Calculations on Ag2CdSiSe3Te in Cm (biaxial ε∥ = -1.5%, (100) plane) with GGA-PBEsol yield an atomic volume of 26 Å3/atom.

With PET-OMat-S+D3(BJ) (machine-learned potential), we obtain for ordered AlP0.5As0.5 in I-42d an atomic volume of 21 Å3/atom.